Calculated properties

compound & system & functional & ⁶⁹Ga quadrupole coupling constant [MHz] & Voronoi atomic spin population ρ [electrons] \\
\hline
GaN (gallium nitride) & mercury substituting for gallium, charge 0, spin 1/2, about Cs symmetry, nucleus: Ga with 4 N at 1.94 to 1.95 Å, 1.95 Å from the atom with the most spin & r2SCAN on HSE06 geometries & 11.1 & -0.003 \\